First-principles data

1. R-3m RbNdSe2(10-14) on P-1 Te3SeO8(001): r2SCAN+rVV10 W_sep 0.306 J/m², closest atomic contact across the interface 2.60 Å, dipole-induced potential shift at the interface 0.0520 eV
2. orthorhombic PdSi(011) grown on orthorhombic Si2N2O(100): r2SCAN+rVV10 closest atomic contact across the interface 1.64 Å
3. cubic SrSe(100)/cubic SrO(100) stack: r2SCAN+rVV10 with HSE06 band edges valence band lineup (SrSe measured from SrO) 0.734 eV, conduction band lineup (SrSe measured from SrO) -1.10 eV
4. Fm-3m Al(100) on C2/m CuAl(001): r2SCAN+rVV10 W_sep 3.04 J/m², closest atomic contact across the interface 2.49 Å, work function of Al minus that of CuAl -0.0708 eV